Computed values

TiO2/SiO2 superlattice (anatase structure, (001) orientation), (5,1) stacking, σ = 0, space group I-4m2, a ≤ b in the ideal anatase cell, single domain, 0 K, clamped (fixed-strain) response
functional: r2SCAN+rVV10 with PBEsol's Born charges and ε∞
remark: this method missed its lab check; functionals give different space groups
mean static permittivity: 31.4
static permittivity normal to the layers: 18.7
static permittivity along a: 37.8
static permittivity along b: 37.8
static permittivity along c: 18.7

AlN, Ga–vacancy complex (GaAl–VN), charge 0, spin 1/2, about C1 symmetry, nucleus: N with 3 Al at 1.86 to 1.87 Å and 1 Ga at 1.99 Å, 1.99 Å from the atom with the most spin
functional: r2SCAN on HSE06 geometries
quadrupole coupling eQVzz/h of ¹⁴N: 0.92 MHz
net spin on the atom (in its Voronoi cell): 0.070 electrons

Hf0.5Zr0.5O2:(Mg,Nb) in the polar Pca2₁ phase, on 6.25% and 12.5% of cation sites respectively, relaxed lattice parameters and positions (zero stress), one Hf13Zr13Nb4Mg2O64 SQS, no configurational averaging
functional: r2SCAN+rVV10
volume per cation site: 33.08 Å³
mean polar displacement of the anions from their fluorite sites: 0.278 Å

monoclinic Ga2O3, Fe–Li complex (Fe_{Ga}–Li_{i}), charge +1, spin 5/2, on the Ga site with 6 O at a mean 2.00 Å, about C1 symmetry, nucleus: Fe with 6 O at 1.94 to 2.15 Å, part of the defect and with the most spin
functional: r2SCAN on HSE06 geometries
remark: transition-metal guests' couplings missed their lab check; the orbital term is left out, and may be large
isotropic ⁵⁷Fe hyperfine coupling a: -16.6 MHz
axial ⁵⁷Fe hyperfine coupling b (A∥ = a + 2b): 0.13 MHz